Computed values

Formula; Space group; System; Method; Remark; Result
parallel bilayer of GaSe-type AlS on HfS2 sliding from AbC AbbA to AbC BccB stacking; -; sites lettered from the bottom, anions in capitals, strained to a common lattice; HSE06-D3(BJ) on r2SCAN+rVV10 geometries; not checked against measurements; "change in the electrostatic potential step (vacuum above minus below) -34.2 mV; switchable 2D polarization (half the magnitude of the change in the vertical dipole per area) 0.152 pC/m"
α-aluminum oxide; -; As-on-O substitution (As(O)), net spin 1 μB at charge 0 and 0 μB at charge -1; DD-r2SCAN; -; "transition level above valence band (0/-1) 5.73 eV; transition level below conduction band (0/-1) 4.42 eV"
alpha-arsenic tritelluride; #12; Ag interstitial defect (Agᵢ), in the growth that favours it most, with chemical potentials relative to the elements of -0.12 eV for Ag; r2SCAN+rVV10 with HSE06 band edges; "a lower state may be missing; the defect may not keep this charge in a larger cell; not checked against measurements"; formation energy with Fermi level at valence band top (charge +2) 0.55 eV
Ru(chd)(CO)₃* → Ru(cyclo[CH₂CHCHCHCHCH])(CO)₃* + H* on Ru(0001) with 3.8 CO nm⁻² preadsorbed; -; 1.59 nm² cell, chd: 1,3-cyclohexadiene; optB88-vdW//rev-vdW-DF2; the same calculation in rev-vdW-DF2 missed its lab check on clean surfaces' barriers; "activation barrier from the adsorbed reactant 1.06 eV; energy of the transition state relative to the gas-phase reactant -2.48 eV"
(0001)-oriented β-Si₃N₄ with 6.0 NH₂ and 6.0 NH surface species per nm²; -; "band of the rock of NH2 bonded to Si (the 2nd highest in wavenumber of 3 such; one mode per cell) at the reacting site before the step N-H* + N-Hf(NH2)3* → (N)2Hf(NH2)2* + NH3 (earlier: HfCl4 binds at N-H and loses Cl as HCl, then NH3 replaces the grafted group's Cl with NH2, releasing HCl (three times)), 1.5 nm² cell"; rev-vdW-DF2; such values missed their lab check in r2SCAN+rVV10; harmonic wavenumber 922 cm-1
additional indium atom in the amorphous HfO₂ matrix; -; charge +3, Fermi level at mid-gap, mean over cells' lowest sites; DD-PBE0 on r2SCAN geometries; "not checked against measurements; a learned potential made the glass; the glass settled further in some cells"; solution energy (against a free In atom) -1.97 eV
TaAs (tantalum arsenide); #109; free-standing wire, 1.62 nm across and running along [110],, 58 atoms per repeat, as Ta29As29; RPBE on rescaled r2SCAN geometries; "not checked against measurements; partly reconstructed from the ideal cut; a lower structure may have been missed"; "excess energy over the bulk crystal (0 K) 0.348 eV/atom; excess energy per nominal surface area (0 K) 1.28 J/m²"
monoclinic (P21/c) HfO2 with Ca on 3.12% of the cation sites and W on 3.12% of the cation sites; -; stress-free, one quasi-random Hf30CaWO64 cell; DFT (r2SCAN); not checked against measurements; "shortest edge of the pseudocubic cell 5.119 Å; middle edge of the pseudocubic cell 5.185 Å; longest edge of the pseudocubic cell 5.295 Å"
GeSe₂ (amorphous); -; reaction Ge-Se + HBr → Ge-Br + H-Se of one molecule with one Ge-Se bond, at one 2.51 Å bond picked as typical, with the attacked Ge bonded to 3 Se and 1 Ge, and the leaving Se to 3 Ge at angles of 105° and 111° to the bond; PBE0-D3(BJ) on r2SCAN+rVV10 geometries; "not checked against measurements; a learned potential made the glass"; energy of the molecule beside the bond before it reacts (relative to the free gas and the empty glass) -0.58 eV
non-crystalline In–Ga–Zn oxide with [In]:[Ga]:[Zn] = 3:2:1; -; "O atom (bonded to 3 In and 1 Zn; 2.54 Å from the defect) at an O vacancy holding one H (charge -1; as H on metal; the missing O was bonded to 2 In and 1 Ga; nearest metals Ga at 1.7 Å, In at 1.8 Å, In at 2.2 Å, Ga at 3.1 Å and Ga at 3.4 Å)"; DFT (r2SCAN); "such values missed their lab check; a learned potential made the glass; it may ionize in a larger cell; metals trap two of the electrons, and in HSE06 such forms are almost never as stable as charge +1"; "quadrupole coupling C_Q of ¹⁷O -1.26 MHz; field-gradient asymmetry η 0.57"
amorphous In-Zn oxide (In:Zn = 5:1); -; Zn atom (bonded to 4 O at 1.89 to 2.15 Å), defect-free, quenched sample 5; LAK on r2SCAN geometries; "such values missed their lab check; a learned potential made the glass"; quadrupole coupling C_Q of ⁶⁷Zn 24.0 MHz
Mg atom occupying an Ti site in amorphous TiB₂; -; mean over sites; RPBE on r2SCAN geometries; "not checked against measurements; a learned potential made the glass"; substitution energy (against bulk Mg and bulk Ti) 2.07 eV